{"compound": "PbSnSTe", "space_group": "P21/m", "system": "(010) surface, 8.6 Å film", "method": "LDA", "valence band maximum below the vacuum level [eV]": 4.81}
{"compound": "ScTi₅N₆", "space_group": "C2/m, no. 12", "system": "neutral V_N (site 1 of 2), 36-site supercell, all Δμ = 0 relative to the elemental phases", "method": "GGA-PBEsol", "energy of formation [eV]": 2.90}
{"compound": "SrNiGe2", "space_group": "Cmmm", "system": "(100) surface, 4.1 Å film", "method": "HSEsol", "remark": "doubtful: it includes the strain energy of another functional's geometry", "surface energy per unit area [J m-2]": 1.01}
{"compound": "ordered Ta₀.₅Nb₁.₅CN", "space_group": "P6̄m2, no. 187", "system": "(112̄0) surface plane, film thickness 6.0 Å", "method": "optB88-vdW", "work function [eV]": 4.19}
{"compound": "ScZrRuFe", "space_group": "F-43m", "system": "(110) surface, 8.9 Å film", "method": "HSE03", "remark": "doubtful", "work function [eV]": 4.24}
{"compound": "In₂Ga₂BAs₅", "space_group": "Cm, no. 8", "method": "MACE-MPA-0 (machine-learned potential)", "lowest zone-center optical phonon frequency (negative if imaginary) [1/cm]": 49.16}
{"compound": "BaSr₃Sb₂O", "space_group": "I4mm, no. 107", "method": "HSE", "G_VRH [GPa]": 26.36, "Young's modulus E in the Hill approximation [GPa]": 64.48, "elastic stiffness coefficient c11 [GPa]": 82.42, "elastic stiffness coefficient c12 [GPa]": 24.31, "elastic stiffness coefficient c13 [GPa]": 21.31, "elastic stiffness coefficient c33 [GPa]": 56.89}
{"compound": "MgRuAs", "space_group": "P6̄2m, no. 189", "system": "(101̄0) surface plane, film thickness 11.6 Å", "method": "PET-MAD-S 1.6 (machine-learned potential)", "surface energy per unit area [J m-2]": 1.48}